low-density a-InGaZnO4 (ρ = 4.75 g/cm³), O atom (bonded to 2 In and 1 Zn; 3.50 Å from the defect) at interstitial H (charge -1; as a hydroxyl; nearest metals In at 2.6 Å, Zn at 2.7 Å, In at 2.7 Å, Ga at 3.0 Å and Ga at 3.1 Å) by HSE06 on r2SCAN geometries (remark: such values missed their lab check; a learned potential made the glass; metals trap two of the electrons, and in HSE06 such forms are almost never as stable as charge +1) → NQCC C_Q for ¹⁷O 4.94 MHz